rhombohedral Na<sub>2</sub>O<sub>6</sub>TeTi [R-3], neutral Te-on-Ti antisite (TeTi), 40-site supercell / DFT (r2SCAN) / avg. 1NN radial relaxation around the defect (+ outward, − inward): 0.119 Å / greatest distance moved by any host atom: 0.240 Å
tetragonal BaIn<sub>2</sub>Te<sub>4</sub> [P4/nbm], (100) surface, 12.7 Å slab / DFT (PBEsol) / valence band maximum below the vacuum level: 5.36 eV
rhombohedral LiSe<sub>2</sub>V [R3m], (11-20) surface, 6.7 Å slab / DFT (r2SCAN) / electron affinity: 4.81 eV
tetragonal MgNa<sub>2</sub>Se<sub>4</sub>Sn [I-4], (100) surface, 17.2 Å slab / HISS / calculated smallest direct gap: 2.838 eV
TiNb2Ge2 [P4/mbm] / PET-MAD-S 1.6 (machine-learned potential) / softest optical mode frequency at q = 0 (negative if unstable): 120.2 cm-1
monoclinic AlBiSe [P2<sub>1</sub>/m] / HSE06+D3 / calculated smallest direct gap: 1.269 eV
cubic F<sub>3</sub>HLi<sub>4</sub> [Pm-3m], neutral F vacancy (VF), 32-site supercell / evGW0@r2SCAN / calculated E<sub>LUMO</sub> − E<sub>HOMO</sub>: 4.169 eV
orthorhombic MoRh<sub>2</sub> [Pnma], Pt-on-Rh substitution (PtRh) (site 1 of 2), 1 out of 16 / r2SCAN+rVV10 / DOS within ~0.4 eV of E<sub>F</sub>: 0.662 states/eV per atom
trigonal Ba<sub>3</sub>Hf<sub>2</sub>O<sub>9</sub>V [P-3m1], neutral Hf interstitial (Hf<sub>i</sub>), 30 atoms per supercell, pure elements as reference / DFT (PBEsol) (remark: doubtful) / defect formation energy: 5.29 eV
trigonal ordered In<sub>0.5</sub>Ga<sub>0.5</sub>S<sub>0.5</sub>Se<sub>0.5</sub> [P3m1], atomically thin sheet, 1 monolayer / HISS (remark: doubtful) / valence band maximum below the vacuum level: 6.79 eV
tetragonal Al<sub>2</sub>Ni [I4/mmm], (100) surface, 6.0 Å slab / DFT (r2SCAN) / WF: 4.53 eV
tetragonal SiTaV [P4/nmm], (100) surface, 15.8 Å slab / MS0 / DOS within ~0.2 eV of E<sub>F</sub>: 0.592 states/eV per atom